β-platinum dioxide (Pnnm), -4.5% uniaxial strain along [001], other dimensions held by SG4 → lowest q = 0 optical phonon frequency ν_opt (minus sign if imaginary) 183.9 cm-1
PbGeTe4 (I422), +0.5% biaxial strain in the (001) plane by MACE-MPA-0 (machine-learned potential) → lowest q = 0 optical phonon frequency ν_opt (minus sign if imaginary) -100.3 cm-1
Mg2ScPd3 (P4/mmm) by r2SCAN → lowest q = 0 optical phonon frequency ν_opt (minus sign if imaginary) 86.85 cm-1
ordered Hg0.8Cd0.2Se0.2Te0.8 (R3m) by GAM → lowest q = 0 optical phonon frequency ν_opt (minus sign if imaginary) 15.87 cm-1
LaCeIr2Ga6 (Amm2), +1% biaxial strain in the (001) plane by PBEsol → lowest q = 0 optical phonon frequency ν_opt (minus sign if imaginary) 45.91 cm-1
MgPtPd2 (P4/mmm), -2% biaxial strain in the (001) plane by HSE12s → lowest q = 0 optical phonon frequency ν_opt (minus sign if imaginary) 127.2 cm-1
Ag3BiS4 (I-42m) by r2SCAN → lowest q = 0 optical phonon frequency ν_opt (minus sign if imaginary) 31.85 cm-1
In2GaP3 (P3m1), -2.25% biaxial strain in the (0001) plane by PBEsol → lowest q = 0 optical phonon frequency ν_opt (minus sign if imaginary) 47.14 cm-1, κl,avg (300 K) 31.68 W/m·K, in-plane (⊥ c) lattice thermal conductivity at 300 K 32.40 W/m·K, lattice contribution to the c-axis thermal conductivity at 300 K 30.24 W/m·K, isotopically pure lattice thermal conductivity κ_pure at 300 K, averaged over x, y and z 32.36 W/m·K
tetragonal diplatinum silicide, -2.4% biaxial strain in the (100) plane by HSE06 → lowest q = 0 optical phonon frequency ν_opt (minus sign if imaginary) 158.8 cm-1
HfNbCN (I41md) by PET-MAD-S 1.6 (machine-learned potential) → lowest q = 0 optical phonon frequency ν_opt (minus sign if imaginary) 137.1 cm-1
BaRh2GaAs (I4mm), -0.5% biaxial strain in the (100) plane by r2SCAN → lowest q = 0 optical phonon frequency ν_opt (minus sign if imaginary) 90.02 cm-1
CaTi2Pt3 (P4/mmm) by SevenNet-0 (machine-learned potential) (remark: doubtful: it relaxed to a cell whose proportions differ from the given one's by over 8%) → lowest q = 0 optical phonon frequency ν_opt (minus sign if imaginary) -35.66 cm-1